DFT results

diamond cubic Si in Fd-3m, Tc on Si's site, charge 0, spin 1/2, about D2d symmetry, nucleus: Si with 4 Si at 2.35 to 2.36 Å, 3.86 Å from the atom with the most spin, mean of 4 alike by PBEsol on HSE06 geometries (remark: another electronic state than HSE06's; not a gapped ground state in this method) -> net spin on the atom (in its Voronoi cell) 0.003 electrons
alpha-quartz SiO2 in P3221, P on Si's site next to P on Si's site, charge +1, spin 1/2, about C1 symmetry, nucleus: Si with 4 O at 1.60 to 1.64 Å, 3.01 Å from the atom with the most spin by PBEsol on HSE06 geometries (remark: this charge is never the stable one) -> net spin on the atom (in its Voronoi cell) 0.004 electrons
m-hafnium oxide, vacancy-nitrogen pair (V(O)–N(O)), charge 0, spin 1/2, on the O site with 4 Hf at a mean 2.20 Å and the O site with 3 Hf at a mean 2.08 Å, about C1 symmetry, nucleus: Hf with 6 O at 2.06 to 2.25 Å and 1 N at 2.19 Å, 6.16 Å from the atom with the most spin by r²SCAN on HSE06 geometries -> net spin on the atom (in its Voronoi cell) 0.009 electrons
4H-silicon carbide in P6_3mc, substitutional fluorine on the carbon site, 4H polytype, charge +2, spin 1/2, on the quasi-cubic site of C, about Cs symmetry, nucleus: F with 2 Si at 1.87 to 1.90 Å, part of the defect, 2.5 Å from the atom with the most spin by r²SCAN on HSE06 geometries (remark: this charge is never the stable one) -> net spin on the atom (in its Voronoi cell) 0.119 electrons
beta-silicon nitride, vacancy-magnesium pair (V(N)–Mg(Si)), charge 0, spin 1/2, on the N site with 3 Si at a mean 1.73 Å, about Cs symmetry, nucleus: Si with 4 N at 1.72 to 1.76 Å, 4.75 Å from the atom with the most spin, mean of 2 alike by PBEsol on HSE06 geometries (remark: this charge is never the stable one) -> net spin on the atom (in its Voronoi cell) 0.004 electrons